First-principles data

crystal & theory & remark & rate per path of hopping in the easiest direction (25 °C) [s⁻¹] & rate per path of hopping in the easiest direction (100 °C) [s⁻¹] & rate per path of hopping in the easiest direction (250 °C) [s⁻¹] & rate per path of hopping in the easiest direction (400 °C) [s⁻¹] \\
\hline
isolated Si adatom on clean Ta-terminated θ-TaN(0001) & transition-state theory on RPBE with rev-vdW-DF2's prefactor & the same calculation in r2SCAN+rVV10 missed its lab check on barriers & 1.4e+06 & 2.9e+07 & 9.2e+08 & 6.2e+09 \\
isolated Mo adatom on Cu(100) covered with 0.25 ML of S & transition-state theory on RPBE with r2SCAN+rVV10's prefactor & not checked against measurements; the adatom is metastable, as it's lower once it enters or rearranges the surface; functionals disagree on its spin; the added element's arrangement is assumed & 30 & 4800 & 1.5e+06 & 3.8e+07 \\